Simulation summary

PBEsol run on (110)-oriented half-Heusler AuPbY surface, 11.9 Å film finished: surface energy per unit area = 1.2 J/m^2